Computed values

Task: estimate the DFT (LDA) result for NiTaSi (F-43m) (biaxially strained by +2% in the (001) plane).
Answer: D(E) averaged from about 0.2 eV below to about 0.2 eV above EF 0.744 states/eV per atom, avg. Fermi velocity vF 3.782 10⁵ m/s, E_strain 10.94 meV/atom and mean in-plane stress σ∥ (positive = tensile) 6.007 GPa

Task: estimate the DFT-PBEsol result for Ta₂Se (P4/nmm).
Answer: D(E) averaged from about 0.2 eV below to about 0.2 eV above EF 0.654 states/eV per atom, Drude plasma energy ħω_p averaged over directions 2.897 eV, in-plane Drude plasma frequency 3.121 eV, ωp ∥ c 2.387 eV, product of resistivity and electron mean free path, averaged over directions 18.30 10⁻¹⁶ Ω m² and ρλ perpendicular to the c-axis 16.09 10⁻¹⁶ Ω m²

Q: What does SCAN give for nickel monosilicide (Pmmn)?
A: The D(E) averaged from about 0.2 eV below to about 0.2 eV above EF is 0.255 states/eV per atom and the avg. Fermi velocity vF is 6.107 10⁵ m/s.

Q: What does SCAN give for LaYGaSn (Amm2)?
A: The D(E) averaged from about 0.2 eV below to about 0.2 eV above EF is 0.768 states/eV per atom and the avg. Fermi velocity vF is 2.932 10⁵ m/s.

Task: estimate the r2SCAN+rVV10 result for tin(II) selenide (P6₃mc) (in the unit cell of GeSe).
Answer: D(E) averaged from about 0.2 eV below to about 0.2 eV above EF 0.303 states/eV per atom

Q: What does MS2 give for SbCu (P63/mmc)?
A: The D(E) averaged from about 0.2 eV below to about 0.2 eV above EF is 0.420 states/eV per atom and the avg. Fermi velocity vF is 7.960 10⁵ m/s.

Task: estimate the DFT-r2SCAN result for In₂Au (Fm-3m) (biaxially strained by +0.5% in the (110) plane).
Answer: D(E) averaged from about 0.2 eV below to about 0.2 eV above EF 0.332 states/eV per atom, avg. Fermi velocity vF 12.10 10⁵ m/s, E_strain 0.137 meV/atom and mean in-plane stress σ∥ (positive = tensile) 0.342 GPa

Task: estimate the DFT (LDA) result for Al₄AgMg (C2/m) (biaxially strained by +0.8% in the (001) plane).
Answer: D(E) averaged from about 0.2 eV below to about 0.2 eV above EF 0.372 states/eV per atom

Task: estimate the DFT-r2SCAN result for SnTi₄C₂Se (P-6m2).
Answer: D(E) averaged from about 0.2 eV below to about 0.2 eV above EF 0.432 states/eV per atom

Task: estimate the r2SCAN+SOC result for SnCoLa₂ (R3m).
Answer: D(E) averaged from about 0.2 eV below to about 0.2 eV above EF 0.901 states/eV per atom and avg. Fermi velocity vF 2.317 10⁵ m/s

Task: estimate the DFT-r2SCAN result for MgLaAuGa (F-43m) (remark: doubtful).
Answer: D(E) averaged from about 0.2 eV below to about 0.2 eV above EF 0.426 states/eV per atom

Q: What does DFT-r2SCAN give for Mo₃V (Fm-3m) (in the unit cell of NbMo₃)?
A: The D(E) averaged from about 0.2 eV below to about 0.2 eV above EF is 0.537 states/eV per atom, the avg. Fermi velocity vF is 6.374 10⁵ m/s, the Drude plasma energy ħω_p averaged over directions is 6.928 eV and the product of resistivity and electron mean free path, averaged over directions is 8.075 10⁻¹⁶ Ω m².